{"formula": "Fe2Ti4As3", "sg": "Amm2, orthorhombic", "xc": "DFT-r2SCAN", "compression modulus [GPa]": 149}
{"formula": "Ir2Hf2La", "sg": "I4/mmm, tetragonal", "xc": "DFT-r2SCAN", "compression modulus [GPa]": 138}
{"formula": "Sr2Ga2GeO7", "sg": "P21", "xc": "DFT-r2SCAN", "compression modulus [GPa]": 94}
{"formula": "chalcopyrite ZnGeSb2", "xc": "DFT-PBEsol", "compression modulus [GPa]": 52}
{"formula": "La5Te4Br", "sg": "R-3m", "xc": "r²SCAN+rVV10", "compression modulus [GPa]": 60}
{"formula": "V4Mg2O9", "sg": "P-1, triclinic", "xc": "r²SCAN+U", "compression modulus [GPa]": 196}
{"formula": "YP5O14", "sg": "Pnma, orthorhombic", "xc": "DFT-r2SCAN", "compression modulus [GPa]": 72}
{"formula": "Hf2O", "sg": "Pnnm", "xc": "DFT-r2SCAN", "compression modulus [GPa]": 183}
{"formula": "FeVP2O8F2", "sg": "P-1, triclinic", "xc": "r²SCAN+U", "compression modulus [GPa]": 60}
{"formula": "NiScBC", "sg": "P4/nmm, tetragonal", "xc": "DFT-r2SCAN", "compression modulus [GPa]": 187}
{"formula": "BaIn2Ge2", "sg": "P-3m1", "xc": "DFT-PBEsol", "compression modulus [GPa]": 46}
{"formula": "1T-ZrTe2", "sg": "P-3m1", "xc": "r²SCAN+rVV10", "compression modulus [GPa]": 27}
{"formula": "Nb4TaGe3", "sg": "I4/mcm, tetragonal", "xc": "DFT-r2SCAN", "compression modulus [GPa]": 194}
{"formula": "VMgCuO4", "sg": "Cmcm, orthorhombic", "xc": "DFT-r2SCAN", "compression modulus [GPa]": 130}
{"formula": "Ir2LaAs2", "sg": "P4/nmm, tetragonal", "xc": "DFT-r2SCAN", "compression modulus [GPa]": 164}
{"formula": "PbAu", "sg": "P63/mmc, hexagonal", "xc": "DFT-r2SCAN", "compression modulus [GPa]": 69}